* RuMn₇ (I4/mmm, No. 139): MACE-MPA-0 (machine-learned potential) (remark: not the ground state) G_VRH 71.51 GPa, modulus of elasticity (Hill average) 183.4 GPa, C11 209.3 GPa, C12 108.1 GPa, C13 120.1 GPa, C33 157.6 GPa
* ZnCaOS (P6₃mc, No. 186): MACE-MPA-0 (machine-learned potential) C44 34.08 GPa, polycrystalline Poisson's ratio ν (Hill average) 0.290, polycrystalline longitudinal sound velocity 5.677 km/s, polycrystalline transverse sound velocity 3.088 km/s, Debye temperature from elastic wave velocities 393.7 K